Q: What does RPBE//rev-vdW-DF2 give for the elementary step CH₃C* + O* → CH₂C* + OH* on Ru(0001)?
A: The activation barrier from the separately adsorbed reactants is 1.71 eV.

Q: What does HSE06 on r²SCAN geometries give for a Zn atom (bonded to 4 O; 3.53 Å from the defect) at an O vacancy holding one H (charge +1; as H on metal; the missing O was bonded to 1 In, 2 Ga and 1 Zn; nearest metals Zn at 2.0 Å, Ga at 2.2 Å, In at 2.3 Å, Zn at 3.3 Å and Ga at 3.4 Å) in amorphous InGaZnO4 (remark: such values missed their lab check; a learned potential made the glass; includes a lasting rearrangement of the glass)?
A: The quadrupole coupling C_Q of ⁶⁷Zn is 25.2 MHz.

Task: estimate the r2SCAN result for a Ga atom (bonded to 5 O; 2.77 Å from the defect) at interstitial H (charge -1; as a hydroxyl; nearest metals Zn at 2.4 Å, Ga at 2.5 Å, Ga at 2.6 Å, In at 2.8 Å and Ga at 2.8 Å) in amorphous In-Ga-Zn oxide (In:Ga:Zn = 2:1:2) (remark: such values missed their lab check; a learned potential made the glass; the structure isn't a minimum in HSE06; it may ionize in a larger cell; metals trap two of the electrons, and in HSE06 such forms are almost never as stable as charge +1; includes a lasting rearrangement of the glass).
Answer: quadrupole coupling C_Q of ⁷¹Ga 7.8 MHz and field-gradient asymmetry η 0.31

Task: estimate the r2SCAN result for a Ga atom (with a share of the trapped electrons; neighbours O at 1.89, 1.90 and 1.96 Å; nearest metal Zn at 2.52 Å; 1.57 Å from the defect) at an O vacancy (charge 0; the missing O was bonded to 1 Ga and 2 Zn; nearest metals Ga at 1.6 Å, Zn at 1.7 Å, Zn at 2.4 Å, Zn at 2.8 Å and Zn at 2.8 Å) in Ga-Zn-O in the amorphous phase (Ga:Zn at. ratio 1:5) (remark: not checked against measurements; a learned potential made the glass; with the core hole its sign may differ).
Answer: initial-state Ga 1s binding-energy shift (relative to its element's mean in the defect-free film) -0.23 eV and initial-state Ga 1s binding-energy shift (relative to the same atom without the defect) -0.02 eV

Q: What does r²SCAN+rVV10 give for Si(OEt)4 adsorbed on bare bixbyite Y2O3(111) (coverage 0.52 per nm², intact)?
A: The shortest bond from adsorbate O to surface Y is 2.40 Å, the shortest bond from adsorbate Si to surface O is 1.67 Å, the largest change in Si-O bond length on adsorption is 0.198 Å, the largest change in C-O bond length on adsorption is -0.019 Å and the largest change in C-H bond length on adsorption is 0.013 Å.

Task: estimate the r²SCAN + dilute-defect thermodynamics result for W₅Si₃ (pentatungsten trisilicide) in I4/mcm, #140 (0.2 at.% Si-rich) (remark: this method missed its lab check on diffusion in compounds; a lower path may exist).
Answer: effective activation energy at 300 °C of diffusion by the Si vacancy, formation plus migration (in the basal plane) 7.40 eV, effective activation energy at 300 °C of diffusion by the Si antisite-vacancy pair, formation plus migration (in the basal plane) 4.86 eV, effective activation energy at 300 °C of diffusion by the W antisite-vacancy pair, formation plus migration (in the basal plane) 8.75 eV and effective activation energy at 300 °C of diffusion by the W interstitial, formation plus migration (in the basal plane) 7.76 eV

Task: estimate the PBEsol result for the band of the Si-H stretch of SiH bonded to Cl and two Ge (one mode per cell) at the reacting site before the step Cl* + H* → HCl(g) (with both atoms from the first of two neighbouring top atoms that aren't dimerised (SiH-Cl and SiH-H); each site atom also has an outer H) on otherwise H-covered Ge(001)-2×1, with its top layer of Si (simulation cell of 2.6 nm²).
Answer: mean length of the stretching bonds 1.512 Å

Q: What does rev-vdW-DF2 give for the reaction CH3N(C)CH2CCH2* → CH3N(C)CH2CCH* + H* on Ni(111)?
A: The C-H distance in the transition state (breaking bond) is 1.24 Å, the magnitude of the transition state's imaginary frequency (rigid slab) is 219 cm-1, the net Bader charge on the adsorbate in the transition state is -0.72 e and the zero-point correction to the forward barrier is -0.07 eV.

Q: What does RPBE//rev-vdW-DF2 give for CH₂CH* → CH₂* + CH* on the Si-terminated (101̄1) surface of hexagonal MoSi₂ (remark: not checked against measurements)?
A: The reaction energy (each species adsorbed separately) is -0.22 eV.

Q: What does transition-state theory on HSE06-D3(BJ)//r²SCAN+rVV10 give for the reaction O-[C3H9Si]* + Mo(NtBu)2(NMe2)2 → O-Mo(NtBu)2(NMe2)* + [C3H9Si]NMe2 (Mo(NtBu)2(NMe2)2 = bis(tert-butylimido)bis(dimethylamido)molybdenum) at a full inhibitor layer of (dimethylamino)trimethylsilane (bound by SiMe3(NMe2) + H* → SiC3H9* + C2H7N; 2.8 per nm²), less one molecule per cell, on a-SiO₂ with an OH site density of 4.1 sites/nm² (1.45 nm² slab cell, gas phase at 10 Pa) (remark: not checked against measurements; an unconfirmed saddle; one patch of a glass that a learned potential made; the slab has a lower form; with estimated vibrations)?
A: The log10 of the rate constant of the reaction from the adsorbed state in s⁻¹ (250 °C) is -11.5.

Q: What does HSE06 ΔSCF on r²SCAN geometries give for a pair made of nitrogen-site arsenic and nitrogen-site oxygen in wurtzite gallium nitride in P6₃mc, #186 (charge +1, atom: As with 4 Ga at 2.25 to 2.27 Å, part of the defect) (remark: such values missed their lab check)?
A: The core-level As 3d binding-energy shift (relative to As on Ga's site at charge +2) is -4.68 eV.

Task: estimate the optB88-vdW//rev-vdW-DF2 result for OH(a) → H(a) + O(a) on the (110) face of molybdenum precovered with oxygen at 8.0 atoms/nm² (A = 1.12 nm²) (remark: the same calculation in rev-vdW-DF2 missed its lab check on clean surfaces' barriers; the layer rearranges into a higher form than its reference, and a lower one may exist).
Answer: activation barrier from the adsorbed reactant 1.20 eV, reverse activation barrier from the separately adsorbed products 1.79 eV and energy of the transition state less that on the clean surface, both relative to the gas 0.74 eV

Task: estimate the RPBE//r²SCAN+rVV10 result for the reaction ethanedithiol → C2H5S2* + H* (by S-H scission, on the surface's metal atoms; ethanedithiol = 1,2-ethanedithiol) on bare TiN(100) slab (supercell area of 1.16 nm²) (remark: r2SCAN+rVV10 missed its lab check on barriers; a structure isn't fully relaxed; its electronic state is in doubt).
Answer: activation barrier (from the adsorbed state) 0.71 eV

Task: estimate the r²SCAN+rVV10 result for monoclinic P21/c HfO₂ co-doped with Al (6.25%) and Nb (6.25%) on the cation sublattice (fully relaxed, single Hf₂₈Al₂Nb₂O₆₄ SQS).
Answer: effective coordination number of Al 5.4, mean bond length of Al 1.946 Å, effective coordination number of Hf 6.6, mean bond length of Hf 2.119 Å, effective coordination number of Nb 6.5 and mean bond length of Nb 2.037 Å

Task: estimate the LC-ωPBE-D3(BJ)/SMD//B3LYP-D4 with no outer waters result for the aqueous conversion of [Zn(CH5N)(H2O)5]²⁺ (octahedral, singlet, ligand bound by 1 amine N) to [Zn(CH5N)(H2O)3]²⁺ (tetrahedral, singlet, ligand bound by 1 amine N) (balanced by liquid water; ligand, in any protonation state: methylamine) (remark: not checked against measurements).
Answer: standard Gibbs energy change at 25 °C 4.4 kJ/mol

Q: What does ωB97X-D3(BJ) give for the product complex of the gas-phase silylation Co(tmeda)Cl2 + SiH4 → Co(tmeda)(SiH3)Cl + HCl (quartet; tmeda: tetramethylethylenediamine)?
A: The entropy at 298 K and 1 bar relative to the separated reactants is -119.9 J/(mol K), the total Hirshfeld charge on the first reactant's atoms is 0.19 e and the net spin population on the first reactant's atoms is 2.88.